Computed values

| Compound | Symmetry | System | Method | Remark | Result |
|---|---|---|---|---|---|
| Ba1 O4 Tb2 | Pnma | - | r2SCAN meta-GGA | - | Ba phonon band center 112 cm^-1; Tb phonon band center 140 cm^-1; O phonon band center 360 cm^-1 |
| Ca1 Cs4 F12 Mg3 | R-3m | evaluated at temperature T = 300 K | r2SCAN meta-GGA | - | κ_L 1.9 W/(m K); isotopically pure lattice thermal conductivity 1.9 W/(m K); lattice thermal conductivity κ_L for 100 nm grains 1.5 W/(m K); phonon thermal diffusivity D_ph 0.86 mm²/s; volumetric heat capacity at constant volume 2.18 MJ/(m³ K); specific-heat-weighted anharmonic phonon linewidth in percent of frequency 3.2 |
| Gd2 O1 Se2 | Pnma | - | r2SCAN and PBEsol | - | static dielectric constant 19.1 |
| Ba4 In1 Nb1 O8 | Cmmm | - | r2SCAN meta-GGA | - | electron Fröhlich coupling constant 3.63; stabilisation energy of the electron polaron 221 meV; electron polaron effective mass 3.1 m_0; Fröhlich coupling constant α for holes 4.26; stabilisation energy of the hole polaron 262 meV; polaronic hole mass 5.3 m_0 |
| aluminum sulfide (Al₂S₃) | R-3c | evaluated at temperature T = 300 K | r2SCAN meta-GGA | - | 50% thermal conductivity accumulation frequency 115 cm^-1; 90% thermal conductivity accumulation frequency 271 cm^-1 |
| B4 S7 Sr1 | Pmn2₁ | - | r2SCAN meta-GGA | - | frequency of the highest polar LO mode 783 cm^-1 |
| potassium hexafluoroplatinate(IV) (K₂PtF₆) | P-3m1 | - | r2SCAN meta-GGA | - | constant-volume specific heat (Cv, 298 K) 0.495 J g⁻¹ K⁻¹ |
| Ba3 N7 P3 | P2/c | evaluated at temperature T = 600 K | r2SCAN meta-GGA | - | third-order force as a percentage of the second-order force for classical thermal displacements 18; percentage contribution of four-phonon processes to the scattering of heat-carrying phonons 7; coherences' conductivity κ_C as a percentage of total lattice thermal conductivity 10 |
| ZnS | P63mc | - | r2SCAN meta-GGA | - | max. EO coefficient r_ij 2.08 pm/V; max. electro-optic FOM (n³r) 26.3 pm/V; maximum electro-optic figure of merit n³r/ε (ε along the field) 3.08 pm/V |
| YMnAlO5 | Pbam | - | r2SCAN+U | - | upper limit of the phonon spectrum 826 cm^-1; highest LO phonon frequency at Γ 826 cm^-1; mean phonon frequency 427 cm^-1; Debye temperature from the mean phonon frequency 820 K; max. phononic bandgap width 0 cm^-1; phonon zero-point energy E_ZP 79.5 meV per atom |
| Se4 Te2 W3 | P-6m2 | - | r2SCAN+rVV10 | - | nearest-neighbour bond length d(W–Se) 2.55 angstrom; nearest-neighbour bond length d(W–Te) 2.70 angstrom |
| As4 Hg1 Mg1 Sn2 | I-4 | - | r2SCAN + SOC | The undoped crystal's own electrons and holes change the coefficient by 10 μV/K or more up to 10¹⁸ per cm³ at 300 K, up to 10¹⁹ at 600 K and up to 10²⁰ at 900 K, and the second set's often at heavier doping and lower temperature too. Those values, of which some even have their sign reversed, hang on the gap, and on giving electrons and holes the same relaxation time. r2SCAN usually makes a gap too narrow. HSE06 gives these bands a gap of 0.41 eV | a-axis electrical conductivity per relaxation time σ/τ of the undoped material at room temperature 0.12 ×10¹⁸ per Ω m s; a-axis electrical conductivity per relaxation time σ/τ of the undoped material at 600 K 0.65 ×10¹⁸ per Ω m s; a-axis electrical conductivity per relaxation time σ/τ of the undoped material at 900 K 1.5 ×10¹⁸ per Ω m s; intrinsic σ/τ along c at room temperature 0.12 ×10¹⁸ per Ω m s; intrinsic σ/τ along c at 600 K 0.62 ×10¹⁸ per Ω m s; intrinsic σ/τ along c at 900 K 1.4 ×10¹⁸ per Ω m s |
| Mg1 P2 Sn1 | I-42d | - | r2SCAN meta-GGA | - | centre of the most intense infrared absorption band 344 cm^-1; intensity of the strongest IR band 770 km/mol; total IR intensity 1583 km/mol; frequency of the highest polar LO mode 388 cm^-1 |
| B20 Na3 | Cmmm | - | r2SCAN meta-GGA | - | phonon contribution to the Helmholtz free energy (T = 50 K) 113 meV per atom; phonon contribution to the Helmholtz free energy (T = 100 K) 113 meV per atom; phonon contribution to the Helmholtz free energy (T = 200 K) 109 meV per atom; phonon contribution to the Helmholtz free energy (T = 298 K) 101 meV per atom; phonon contribution to the Helmholtz free energy (T = 600 K) 49 meV per atom; phonon contribution to the Helmholtz free energy (T = 1000 K) -69 meV per atom |
| B6 Br1 Cs3 H12 S4 | P6₃mc | - | r2SCAN meta-GGA | signs depend on the cell's orientation | frequency-doubling coefficient d33 0.49 pm/V; frequency-doubling coefficient d31 0.00 pm/V |
| As2 In1 K2 Na1 | Ibam | evaluated at temperature T = 300 K | r2SCAN+rVV10 | - | third-order force as a percentage of the second-order force for classical thermal displacements 24; percentage contribution of four-phonon processes to the scattering of heat-carrying phonons 9; coherences' conductivity κ_C as a percentage of total lattice thermal conductivity 7 |
| Na6BeS4 | P63mc | - | r2SCAN meta-GGA | - | average second-order on-site IFC of Na atoms 42 N/m; average second-order on-site IFC of Be atoms 98 N/m; average second-order on-site IFC of S atoms 90 N/m |
| Ag3 Cs1 Er2 Te5 | Cmcm | - | r2SCAN+rVV10 | - | root-mean-square displacement of Cs along one axis at 0 K 0.048 angstrom; root-mean-square displacement of Ag along one axis at 0 K 0.051 angstrom; root-mean-square displacement of Er along one axis at 0 K 0.039 angstrom; root-mean-square displacement of Te along one axis at 0 K 0.040 angstrom |
| CsGaS₂-mC16 | - | - | HSE06 hybrid DFT | - | clamped-ion dielectric permittivity ε(∞) 3.60; index of refraction (n) 1.90; birefringence Δn 0.217; electronic zero-frequency reflectivity R(0) 0.096; electronic contribution to the polarizability 13.4 Å³ per formula unit |
| C14H24FeKN8 | I4/m | - | r2SCAN+rVV10 and HSE06 | - | static dielectric constant 4.1 |
| Nb1 O5 Ta1 | Cc | - | r2SCAN meta-GGA | - | refractive index for light polarized at θ = 29° from z and φ = 180° from x 2.105; n_b 2.276; refractive index for light polarized at θ = 61° from z and φ = 0° from x 2.379 |
| calcium monophosphide (CaP) | P-62m | - | r2SCAN meta-GGA | - | frequency of the highest polar LO mode 332 cm^-1 |
| GaAlSb2 | R3m | - | r2SCAN meta-GGA | - | thermal expansion contribution to the band gap temperature coefficient at room temperature -0.05 meV/K; zero-point lattice expansion (ZPLE) contribution to the band gap ZPR -17 meV; band gap shift at room temperature due to zero-point and thermal lattice expansion -22 meV |
| AgH3C5O3S | P-1 | holes | HSE06 + SOC | - | thermopower at room temperature for a doping level of 1e+18 cm⁻³ 717 μV/K; thermopower at room temperature for a doping level of 1e+19 cm⁻³ 519 μV/K; thermopower at room temperature for a doping level of 1e+20 cm⁻³ 321 μV/K; thermopower at room temperature for a doping level of 1e+21 cm⁻³ 125 μV/K |